{"compound": "tsumoite (BiTe)", "method": "r2SCAN+rVV10, from the Fermi surface", "mean plasma frequency [eV]": 0.33}
{"compound": "CaNi6Si4", "space_group": "P-6m2", "method": "linear response in r2SCAN", "electron-phonon coupling constant λ": 0.27}
{"compound": "Y2Al2Ge3", "space_group": "C2/m", "method": "r2SCAN", "spectral bandwidth of optical hyperbolicity [eV]": 0.00, "CIELAB chroma": 1, "CIE L*": 75, "red–green coordinate a*": 0.00, "CIELAB b*": 1, "minimum ħω_p over polarizations [eV]": 1.98}
{"compound": "Nb3Si2", "space_group": "P4/mbm", "method": "G0W0@r2SCAN", "G0W0 quasiparticle lifetime of electrons 2 eV above the Fermi level [fs]": 8.0, "mean free path for inelastic scattering of 2 eV electrons at the G0W0 level [nm]": 2.6, "mean free path for inelastic scattering of 5 eV electrons at the G0W0 level [nm]": 0.7, "inelastic lifetime τ of 2 eV holes in the G0W0 approximation [fs]": 8.7, "hole IMFP at 2 eV (G0W0) [nm]": 2.2}
{"compound": "TlV2Cl8", "space_group": "P-1", "method": "r2SCAN", "formation energy [eV per atom]": -1.5}
{"compound": "Ca2Al2O5", "space_group": "Ima2", "method": "HSE06", "lattice thermal conductivity along the most conductive direction at 300 K from the Boltzmann transport equation with HSE06 [W m-1 K-1]": 6.07}
{"compound": "ZnCl2", "space_group": "I-42d", "method": "a calculation of effective masses (r2SCAN on HSE06+D3's structure, without spin-orbit coupling)", "energy of the lowest opposite-spin conduction state above the conduction band minimum [eV]": 0.00, "vertical energy gap from the conduction band edge to the next band up [eV]": 2.14, "closest approach in energy of the top valence band to the next lower band around the VBM [eV]": 0.00, "mh* along the lightest direction [m0]": 1.96, "hole effective mass in the heaviest direction [m0]": 2.03, "energy separation between the VBM and the opposite-spin valence band edge [eV]": 0.00}
{"compound": "MgZn2(AsO4)2", "space_group": "P2_1/c", "method": "r2SCAN", "K0 [GPa]": 75}